{"compound": "Tb2MgNi6Al7Si2", "space_group": "Cmmm, No. 65", "method": "DFT-PBEsol", "ΔEf [eV atom⁻¹]": -0.65}
{"compound": "CuPt-ordered Ga0.5Al0.5As", "method": "DFT (r2SCAN)", "ΔEf [eV atom⁻¹]": -0.54}
{"compound": "TiNbO4", "space_group": "I41md, No. 109", "method": "DFT (r2SCAN)", "ΔEf [eV atom⁻¹]": -3.04}
{"compound": "LaCoN2", "space_group": "I-42d, No. 122", "method": "DFT (r2SCAN)", "ΔEf [eV atom⁻¹]": -0.58}
{"compound": "CaFe2Co2", "space_group": "I4/mmm, No. 139", "method": "DFT (r2SCAN)", "ΔEf [eV atom⁻¹]": 0.24}
{"compound": "Ba5Bi6O18", "space_group": "P1, No. 1", "method": "DFT (r2SCAN)", "ΔEf [eV atom⁻¹]": -1.82}
{"compound": "Ac4Si3", "space_group": "I-43d, No. 220", "method": "DFT (r2SCAN)", "ΔEf [eV atom⁻¹]": -0.65}
{"compound": "DyMgSn", "space_group": "I4/mmm", "method": "DFT (r2SCAN)", "ΔEf [eV atom⁻¹]": -0.67}
{"compound": "BaSr2Hf6N9", "space_group": "P-3m1, No. 164", "method": "DFT (r2SCAN)", "ΔEf [eV atom⁻¹]": -1.72}
{"compound": "Li2CaMgP2", "space_group": "P3m1, No. 156", "method": "SCAN", "ΔEf [eV atom⁻¹]": -1.02}
{"compound": "WBO3", "space_group": "R-3c, No. 167", "method": "hybrid DFT (HSE06)", "ΔEf [eV atom⁻¹]": -1.81}
{"compound": "Mg2Cu", "space_group": "Fddd, No. 70", "experiment": "formation enthalpy -6.95 kcal/mol (298 K)", "method": "DFT (r2SCAN)", "ΔEf [eV atom⁻¹]": -0.10}
{"compound": "BaCuOSe", "space_group": "Cmme, No. 67", "method": "DFT (r2SCAN)", "ΔEf [eV atom⁻¹]": -1.40}
{"compound": "PtTe", "space_group": "R-3m, No. 166", "method": "r2SCAN+rVV10", "ΔEf [eV atom⁻¹]": -0.37}
{"compound": "Mg2ZrAlB8", "space_group": "P6/mmm, No. 191", "method": "DFT (r2SCAN)", "ΔEf [eV atom⁻¹]": -0.39}
{"compound": "HfP2S6", "space_group": "R3, No. 146", "method": "r2SCAN+rVV10", "ΔEf [eV atom⁻¹]": -0.79}
{"compound": "CsScO2", "space_group": "Cmce, No. 64", "method": "r2SCAN+rVV10", "ΔEf [eV atom⁻¹]": -2.91}
{"compound": "YScSe2", "space_group": "R-3m", "method": "DFT (r2SCAN)", "ΔEf [eV atom⁻¹]": -1.90}
{"compound": "CdBi6", "space_group": "R-3, No. 148", "method": "r2SCAN+rVV10", "ΔEf [eV atom⁻¹]": 0.07}
{"compound": "ordered Mg0.5Zn0.5Sb2", "space_group": "Pc, No. 7", "method": "DFT (r2SCAN)", "ΔEf [eV atom⁻¹]": -0.15}
{"compound": "GaGeP", "space_group": "P3m1", "method": "DFT (r2SCAN)", "ΔEf [eV atom⁻¹]": -0.31}
{"compound": "TiGe7O16", "space_group": "Cmmm", "method": "DFT (r2SCAN)", "ΔEf [eV atom⁻¹]": -2.00}
{"compound": "Rb3TaO3(O2)", "space_group": "P21/c, No. 14", "method": "r2SCAN0", "ΔEf [eV atom⁻¹]": -2.09}
{"compound": "CoAu2AlO4", "space_group": "R-3m", "method": "DFT (r2SCAN)", "ΔEf [eV atom⁻¹]": -1.51}
{"compound": "InSbS3", "space_group": "Pnma, No. 62", "method": "HSEsol", "ΔEf [eV atom⁻¹]": -0.50}
{"compound": "ZnMo3Se4", "space_group": "P1", "method": "r2SCANh", "ΔEf [eV atom⁻¹]": -0.63}
{"compound": "Si7C9", "space_group": "P3m1", "method": "r2SCAN+rVV10", "ΔEf [eV atom⁻¹]": -0.08}
{"compound": "AcMg2In", "space_group": "Fm-3m, No. 225", "method": "DFT-PBEsol", "ΔEf [eV atom⁻¹]": -0.15}
{"compound": "RbCo5S8", "space_group": "C2/m, No. 12", "method": "DFT (r2SCAN)", "ΔEf [eV atom⁻¹]": -0.60}
{"compound": "Al2SnO5", "space_group": "Pbam, No. 55", "method": "DFT (r2SCAN)", "ΔEf [eV atom⁻¹]": -2.68}
{"compound": "Mg2AlB4O", "space_group": "P-3m1, No. 164", "method": "DFT (r2SCAN)", "ΔEf [eV atom⁻¹]": -0.88}
{"compound": "SrLa2MoO6", "space_group": "P21/c, No. 14", "method": "r2SCAN+U", "ΔEf [eV atom⁻¹]": -3.14}